Computed values

With DFT-HSE06, we obtain for interstitial Ni in β-Ga2O3 (space group C2/m) a shortest Ni–O bond length, q = +4 of 1.82 Å, a shortest Ni–O bond length, q = +3 of 1.82 Å, a shortest Ni–O bond length, q = +2 of 1.91 Å, a shortest Ni–O bond length, q = +1 of 1.83 Å and a shortest Ni–O bond length, q = 0 of 1.80 Å.